Simulation summary

- NbRuNiAl (F-43m), (110) surface, 4.3 Å film: SG4 vacuum work function 4.30 eV
- TaWS3Te, substitutional Br impurity at the Te site (Br_Te) in a sheet, 1 in 6: mBEEF (remark: doubtful) vacuum work function 5.98 eV